r2SCAN run on Ta₃Co₄Be₇Si [Fm3̄m, No. 225] (remark: the magnetic order is undecided) finished: magnetization M = 0.00 μ_B/atom
r2SCAN run on Hf4BN3 [Pm-3m] finished: magnetization M = 0.00 μ_B/atom
r²SCAN+rVV10 run on CsTaO₃ (caesium tantalate) [C2/m, No. 12] finished: magnetization M = 0.00 μ_B/atom
r2SCAN run on Cd₄Ta₂O₉ [Cc, No. 9] finished: magnetization M = 0.00 μ_B/atom